[PBEsol] ordered Zr₀.₅Ti₀.₅Se₂, 2D form, biaxial in-plane strain ε = +0.5% (remark: doubtful): DOS within ~0.2 eV of EF = 0.162 states/eV per atom
[PBE] ordered Mg₀.₇₅Zn₀.₂₅O (space group #123), ε_[001] = -2.4%, uniaxial: energy difference ΔE with respect to the unstrained lattice = 3.999 meV atom⁻¹, uniaxial tensile stress (negative in compression) = -5.516 GPa
[SCAN] ordered LuSc₀.₅In₀.₅N₂ (space group #119), biaxially strained by -2.25% in the (110) plane: calculated bandgap = 0.8 eV
[PBE+D3(BJ)] SbTaC₂ (space group #160): softest optical mode frequency at q = 0 (negative if unstable) = 70.48 cm^-1, ⟨ε∞⟩ = 11.63, orientationally averaged refractive index in the long-wavelength limit = 3.411
[LDA] Ta4OSe7 (space group P3m1): ΔHf = -1.0 eV/atom
[GFN1-xTB (tight binding)] wolfram (space group #225) (remark: doubtful: the cell is unstable against strain in DFT): stiffness matrix element C11 = 282.9 GPa, stiffness matrix element C12 = 287.4 GPa, stiffness matrix element C44 = 80.72 GPa
[LAK] ordered Sn₀.₅Ge₀.₅ (space group #51), ε_[100] = -1.6%, uniaxial (remark: doubtful): DOS within ~0.2 eV of EF = 0.053 states/eV per atom
[PBE] MnFeNi₆ (space group #123), biaxially strained by -1.2% in the (110) plane: DOS within ~0.2 eV of EF = 0.715 states/eV per atom, DOS spin polarization near EF = -38.73 %, maximum local spin moment = 3.251 μB, energy difference ΔE with respect to the unstrained lattice = 4.492 meV atom⁻¹, average of the two in-plane principal stresses (tension taken as positive) = -4.848 GPa